First-principles data

Q: What does GGA-PBEsol give for brookite TiO$_2$ with 2 In substituting for Ti and 1 O vacancy per 16 formula units (minimum-energy configuration among those examined, at zero applied stress) (remark: the same calculation in r2SCAN+rVV10 missed its lab check; the rutile cell can't hold a distortion that may lower it; these methods wrongly put other TiO2 phases below rutile; the brookite cell's phonons weren't tested)?
A: The ΔE$_{tot}$ w.r.t. the rutile-type phase is -30.1 meV per formula unit.

Task: estimate the rev-vdW-DF2 result for the reaction Al(CH3CH(CH2)CH3)(EtCp)* → Al(EtCp)* + CH3CH(CH2)CH3* on Al-terminated RuAl(100) (remark: this method puts whole depositions too far uphill).
Answer: ΔE$_{rxn}$ (species adsorbed separately) 0.47 eV

Task: estimate the RPBE//r2SCAN+rVV10 result for the etch step *RuCl3 + *Cl → RuCl4(g) (the Ru is an adatom, and takes Cl from the terrace) on Ru(10-10) with 1.1 Cl per nm² on its terrace (0.92 nm² cell) (remark: not checked against measurements; a structure isn't fully relaxed; its electronic state is in doubt; r2SCAN+rVV10's magnetism here may be an artefact; the open-shell product is less sure).
Answer: reaction energy with the separated products as the final state 6.01 eV and E$_{des}$(product) 5.45 eV

Q: What does r²SCAN give for an O atom (bonded to 1 In and 2 Zn; to 3 In and 1 Zn without the defect; 1.86 Å from the defect) at an O vacancy (charge +2; the missing O was bonded to 3 In and 1 Zn; nearest metals Zn at 2.1 Å, In at 2.5 Å, In at 2.6 Å, In at 2.8 Å and Zn at 3.1 Å) in amorphous In-Ga-Zn oxide (In:Ga:Zn = 5:1:3) (remark: such values missed their lab check; a learned potential made the glass; includes a lasting rearrangement of the glass)?
A: The ¹⁷O C_Q is 5.16 MHz and the EFG asymmetry parameter η is 0.31.

Q: What does transition-state theory with Eckart tunneling on CCSD(T)//ωB97X-D3(BJ) give for the metathesis reaction SiF$_4$ + BCl$_3$ → SiClF$_3$ + BCl$_2$F in the gas phase (remark: not checked against measurements)?
A: The log10 of the high-pressure-limit rate constant (cm³ molecule⁻¹ s⁻¹) at 100 °C is -32.2, the log10 of the high-pressure-limit rate constant (cm³ molecule⁻¹ s⁻¹) at 200 °C is -28.3, the log10 of the high-pressure-limit rate constant (cm³ molecule⁻¹ s⁻¹) at 300 °C is -25.8 and the log10 of the high-pressure-limit rate constant (cm³ molecule⁻¹ s⁻¹) at 400 °C is -24.0.

Task: estimate the RPBE//rev-vdW-DF2 result for the reaction Ir(acac)3* + O* → Ir(CH3C(O)CC(CH3)O)(acac)2* + OH* on Ir(211) precovered with 5.5 O per nm² (1.82 nm² cell, acac: acetylacetonate) (remark: the layer rearranges into a higher form than its reference, and a lower one may exist; the search may have missed a lower arrangement of the layer; the clean surface's cell may differ in width).
Answer: transition-state energy relative to that on the clean surface, both referenced to the gas phase 2.66 eV

Task: estimate the RPBE on rescaled r2SCAN geometries result for a free-standing (111) nanofilm (thickness 0.71 nm) of cubic gold [Fm-3m, cubic] (slab of 3 atomic layers, ordered F adlayer (6.8 atoms/nm²) on the top surface, 300 K, transport along [10-1]) (remark: not checked against measurements).
Answer: width-normalized ballistic conductance at ΔE$_F$ = -0.2 eV 5.23 G₀/nm, width-normalized ballistic conductance at ΔE$_F$ = -0.1 eV 5.37 G₀/nm, width-normalized ballistic conductance at ΔE$_F$ = +0.1 eV 5.53 G₀/nm and width-normalized ballistic conductance at ΔE$_F$ = +0.2 eV 5.59 G₀/nm

Q: What does PBEsol on HSE06 geometries give for the complex formed by a Hf substitutional on Al and an O monovacancy in theta-alumina (charge 0, spin 1/2, on the Al site with 6 O at a mean 1.93 Å and the O site with 3 Al at a mean 1.79 Å, about Cs symmetry, nucleus: O with 2 Al at 1.75 to 1.89 Å and 1 Hf at 2.07 Å, 2.07 Å from the atom with the most spin, mean of 2 alike)?
A: The isotropic ¹⁷O HFCC is -0.28 MHz, the anisotropic ¹⁷O hyperfine coupling constant b (A∥ = a + 2b) is -4.98 MHz and the atomic spin population (Voronoi partitioning) is 0.044 electrons.

Q: What does GGA-PBEsol give for Mn segregated to the coincidence interface between Mo(110) and TiN(001) (one solute per 0.84 nm² of interface, lattice-matched at 12:10 surface cells with a 26.2° twist, mismatch strain of -1.9% and -4.1% taken up by TiN) (remark: the same calculation in r2SCAN missed its lab check; an idealized interface, with no sites tried inside the TiN; the fracture surfaces are metastable)?
A: The change in ideal work of separation per segregant atom, Rice-Wang thermodynamic model, segregant on the TiN fracture surface (negative if embrittling) is 2.86 eV.

Task: estimate the HSE result for a Mo substitutional on Ti in rhombohedral barium titanate [R3m, rhombohedral] (chemical potentials referenced to the elemental phases) (remark: a hybrid suits this metal reservoir poorly; not checked against measurements).
Answer: defect formation energy at mid-gap 2.85 eV, equilibrium charge state for a mid-gap Fermi level 2 e, ΔE$_f$(q = +2) with the Fermi energy at the VBM -1.31 eV, ΔE$_f$(q = +1) with the Fermi energy at the VBM 1.29 eV, ΔE$_f$(q = 0) with the Fermi energy at the VBM 4.17 eV and ΔE$_f$(q = -1) with the Fermi energy at the VBM 7.12 eV

Task: estimate the PBEsol at r2SCAN's lattice result for the complex formed by a Hf substitutional on Zr and a Si substitutional on Zr in monoclinic zirconia [P2$_1$/c, monoclinic] (charge 0, C1 symmetry, local vibrational mode: the highest of 3, mainly a stretch of O-Si) (remark: its lab check passed, but had no case like this; the structure may be metastable in r2SCAN).
Answer: vibrational frequency in the harmonic approximation 874 cm-1

Task: estimate the optB86b-vdW on r2SCAN geometries result for W impurity in cubic nickel disilicide [Fm-3m, cubic] (rich limits from the elemental reference phases or the onset of spontaneous vacancy formation, neglecting secondary compound phases) (remark: the same calculation in r2SCAN missed its lab check).
Answer: activation energy for Ni-vacancy-mediated diffusion at equilibrium under Ni-rich conditions, referenced to the most stable site 6.41 eV and equilibrium activation energy for diffusion by the Ni vacancy mechanism, relative to its most stable site (Si-rich limit) 4.45 eV

Q: What does HSE06 (relaxed in HSE06) give for hydrogen interstitial defect in a-In-La-O, In/La = 5/1 (remark: a learned potential made the glass; not checked against measurements; the RPA puts such levels lower in energy)?
A: The standard deviation of ε(+1/-1) across sites (hydride only for q = -1) is 0.29 eV.

Task: estimate the HSE06+D3(BJ) result for an O vacancy near the interface of amorphous HfO2 on monolayer WS2 (3.0 Å into the amorphous HfO2 from interface 2, at a site bonded to 4 Hf) (remark: one site in one model; a nearby site is lower; a lower state of another sort isn't counted; a lower structure may be missing; this method missed its lab check).
Answer: spacing of the (q/q−1) and (q+1/q) charge transition levels, U_eff = ε(q/q−1) − ε(q+1/q), at q = +1 0.13 eV

Q: What does r2SCAN ΔSCF give for an O atom (neighbours Ga at 1.90 Å (which has 4 O), In at 2.09 Å (5 O), In at 2.22 Å (6 O), In at 2.43 Å (6 O); 2.0 Å from the defect) at an O vacancy (charge +2; the missing O was bonded to 2 In and 1 Ga; nearest metals Ga at 1.7 Å, In at 2.1 Å, In at 2.3 Å, In at 3.2 Å and Ga at 3.3 Å) in amorphous In-Ga-Zn oxide (In:Ga:Zn = 3:1:1) (remark: not checked against measurements; a learned potential made the glass; without the cell's charged background, about 0.2 eV higher per unit of positive charge)?
A: The ΔE$_B$(O 1s) with respect to the pristine-film O average is 0.78 eV.

Q: What does r2SCAN on HSE06 geometries give for a Mg substitutional on Ge in hexagonal germanium dioxide (charge -1, spin 1/2, about C2 symmetry, nucleus: Ge with 4 O at 1.74 to 1.76 Å, 1.74 Å from the atom with the most spin, mean of 2 alike) (remark: the isotropic part lacks core polarization)?
A: The isotropic ⁷³Ge hyperfine constant is 15.8 MHz and the b(⁷³Ge) (hyperfine tensor with A∥ = a + 2b) is -0.20 MHz.